First-principles data

## amorphous mixed oxide of indium, gallium and zinc in the atomic proportions 1:1:2, Zn atom (neighbours O at 1.94, 2.01, 2.04 and 2.07 Å; nearest metal Zn at 2.89 Å; 5.28 Å from the defect) at an O vacancy (charge +1; the missing O was bonded to 2 Ga and 1 Zn; nearest metals Ga at 1.9 Å, Zn at 2.3 Å, Ga at 2.4 Å, Zn at 3.1 Å and Ga at 3.5 Å)
HSE06 on r2SCAN geometries results
remark: a learned potential made the glass; this form is never the stable one in HSE06
local s spin magnetization inside the PAW sphere: 0.005 electrons
atomic p spin population (PAW sphere): 0.004 electrons
d-projected spin population within the atomic PAW sphere: 0.001 electrons

## amorphous mixed oxide of indium, gallium and zinc in the atomic proportions 10:1:1, In atom (neighbours O at 2.05, 2.10, 2.12 and 2.16 Å; nearest metal In at 3.13 Å; 2.19 Å from the defect) at an O vacancy (charge +1; the missing O was bonded to 3 In; nearest metals In at 2.2 Å, In at 2.3 Å, In at 2.8 Å, Zn at 3.6 Å and In at 3.7 Å)
LAK on r2SCAN geometries results
remark: a learned potential made the glass; it may ionize in a larger cell; this form is never the stable one in HSE06
local s spin magnetization inside the PAW sphere: 0.033 electrons
atomic p spin population (PAW sphere): 0.027 electrons
d-projected spin population within the atomic PAW sphere: 0.011 electrons

## amorphous mixed oxide of indium, gallium and zinc in the atomic proportions 3:1:2, Ga atom (neighbours O at 1.86, 1.88, 1.94 and 2.30 Å; nearest metal Ga at 2.97 Å; 1.69 Å from the defect) with the most spin in its sphere at an O vacancy with one H 2.7 Å away (charge 0; as H on metal; the missing O was bonded to 1 In, 1 Ga and 2 Zn; the metals nearest to the vacant site are Ga at 1.7 Å, In at 2.0 Å, Zn at 2.8 Å, Zn at 3.0 Å and Zn at 3.0 Å)
HSE06 on r2SCAN geometries results
remark: a learned potential made the glass; it may ionize in a larger cell; this form is never the stable one in HSE06
local s spin magnetization inside the PAW sphere: 0.099 electrons
atomic p spin population (PAW sphere): 0.102 electrons
d-projected spin population within the atomic PAW sphere: 0.010 electrons

## amorphous InZnO_x (In/Zn = 1/2), H atom (neighbours Zn at 1.63 Å (which has 3 O), Zn at 1.75 Å (3 O); nearest O at 2.62 and 2.75 Å) at an O vacancy holding one H (charge 0; as H on metal; the missing O was bonded to 1 In and 3 Zn; nearest metals Zn at 2.0 Å, Zn at 2.3 Å, Zn at 2.3 Å, In at 2.4 Å and Zn at 2.7 Å)
LAK on r2SCAN geometries results
remark: a learned potential made the glass; it may ionize in a larger cell; this form is never the stable one in HSE06
local s spin magnetization inside the PAW sphere: 0.007 electrons

## amorphous mixed oxide of indium, gallium and zinc in the atomic proportions 5:1:3, Ga atom (neighbours O at 1.79, 1.82 and 1.89 Å; nearest metal Zn at 3.14 Å; 2.32 Å from the defect) with the most spin in its sphere at an O vacancy holding one H (charge 0; as H on metal; the missing O was bonded to 1 Ga and 2 Zn; nearest metals Zn at 1.6 Å, Zn at 2.0 Å, Ga at 2.3 Å, In at 3.1 Å and Ga at 3.4 Å)
LAK on r2SCAN geometries results
remark: a learned potential made the glass; it may ionize in a larger cell; this form is never the stable one in HSE06
local s spin magnetization inside the PAW sphere: 0.067 electrons
atomic p spin population (PAW sphere): 0.076 electrons
d-projected spin population within the atomic PAW sphere: 0.012 electrons

## amorphous InZnO_x (In/Zn = 1/5), Zn atom (neighbours O at 1.93, 2.02 and 2.02 Å; H at 1.67 Å; nearest metal Zn at 2.70 Å; 1.67 Å from the defect) at an O vacancy holding one H (charge 0; as H on metal; the missing O was bonded to 2 In and 1 Zn; nearest metals Zn at 2.0 Å, In at 2.1 Å, In at 2.6 Å, Zn at 2.8 Å and Zn at 3.0 Å)
HSE06 on r2SCAN geometries results
remark: a learned potential made the glass; it may ionize in a larger cell; this form is never the stable one in HSE06
local s spin magnetization inside the PAW sphere: 0.022 electrons
atomic p spin population (PAW sphere): 0.023 electrons
d-projected spin population within the atomic PAW sphere: 0.005 electrons

## InGaZnO4 (amorphous), O atom (neighbours Ga at 1.90 Å (which has 4 O), Zn at 2.00 Å (4 O), Zn at 2.06 Å (3 O), Zn at 2.10 Å (4 O); 3.1 Å from the defect) at an O vacancy holding one H (charge 0; as H on metal; the missing O was bonded to 3 In and 1 Zn; nearest metals Zn at 1.8 Å, In at 1.9 Å, In at 2.3 Å, In at 2.3 Å and Ga at 3.5 Å)
HSE06 on r2SCAN geometries results
remark: a learned potential made the glass; it may ionize in a larger cell; this form is never the stable one in HSE06
local s spin magnetization inside the PAW sphere: 0.008 electrons
atomic p spin population (PAW sphere): 0.022 electrons

## amorphous InGaO_x (In/Ga = 1/5), Ga atom (neighbours O at 1.84, 1.85, 1.88 and 1.89 Å; nearest metal In at 3.18 Å; 4.6 Å from the defect) at an O vacancy with one H 2.1 Å away (charge 0; as H on metal; the missing O was bonded to 3 Ga; the metals nearest to the vacant site are Ga at 1.7 Å, Ga at 2.2 Å, Ga at 2.4 Å, Ga at 3.2 Å and Ga at 3.4 Å)
HSE06 on r2SCAN geometries results
remark: a learned potential made the glass; this form is never the stable one in HSE06
local s spin magnetization inside the PAW sphere: 0.003 electrons
atomic p spin population (PAW sphere): 0.002 electrons
d-projected spin population within the atomic PAW sphere: 0.001 electrons

## amorphous mixed oxide of indium, gallium and zinc in the atomic proportions 1:4:1, O atom (neighbours Zn at 1.85 Å (which has 4 O), Ga at 2.07 Å (4 O), In at 2.12 Å (5 O), In at 2.13 Å (6 O); 2.95 Å from the defect) at an O vacancy (charge +1; the missing O was bonded to 3 Ga; nearest metals Ga at 1.8 Å, Ga at 2.1 Å, Ga at 3.0 Å, Zn at 3.1 Å and Ga at 3.5 Å)
LAK on r2SCAN geometries results
remark: a learned potential made the glass; this form is never the stable one in HSE06
local s spin magnetization inside the PAW sphere: 0.007 electrons
atomic p spin population (PAW sphere): 0.034 electrons

## amorphous mixed oxide of indium, gallium and zinc in the atomic proportions 1:3:2, O atom (neighbours Ga at 1.85 Å (which has 4 O), Ga at 2.13 Å (5 O), In at 2.22 Å (4 O), In at 2.61 Å (4 O); 2.95 Å from the defect) at an O vacancy with one H 2.4 Å away (charge 0; as H on metal; the missing O was bonded to 2 In, 1 Ga and 1 Zn; the metals nearest to the vacant site are In at 2.0 Å, In at 2.1 Å, Ga at 2.2 Å, Zn at 2.5 Å and Zn at 3.6 Å)
LAK on r2SCAN geometries results
remark: a learned potential made the glass; this form is never the stable one in HSE06
local s spin magnetization inside the PAW sphere: 0.015 electrons
atomic p spin population (PAW sphere): 0.068 electrons

## amorphous InGaO_x (In/Ga = 1/2), In atom (neighbours O at 2.09, 2.15, 2.17, 2.18, 2.20 and 2.30 Å; nearest metal In at 3.04 Å; 4.76 Å from the defect) at an O vacancy (charge +1; the missing O was bonded to 3 Ga; nearest metals Ga at 1.6 Å, Ga at 1.8 Å, Ga at 2.1 Å, In at 3.1 Å and Ga at 3.6 Å)
DFT (r2SCAN) results
remark: a learned potential made the glass; it may ionize in a larger cell; this form is never the stable one in HSE06
local s spin magnetization inside the PAW sphere: 0.004 electrons
atomic p spin population (PAW sphere): 0.001 electrons
d-projected spin population within the atomic PAW sphere: 0.001 electrons

## amorphous mixed oxide of indium, gallium and zinc in the atomic proportions 1:3:6, In atom (neighbours O at 2.05, 2.09, 2.10, 2.18 and 2.24 Å; nearest metal Zn at 2.98 Å; 3.6 Å from the defect) at an O vacancy holding one H (charge 0; as H on metal; the missing O was bonded to 3 In and 1 Zn; nearest metals Zn at 2.3 Å, In at 2.3 Å, In at 2.3 Å, In at 2.6 Å and In at 3.0 Å)
HSE06 on r2SCAN geometries results
remark: a learned potential made the glass; it may ionize in a larger cell; this form is never the stable one in HSE06
local s spin magnetization inside the PAW sphere: 0.003 electrons
atomic p spin population (PAW sphere): 0.001 electrons
d-projected spin population within the atomic PAW sphere: 0.000 electrons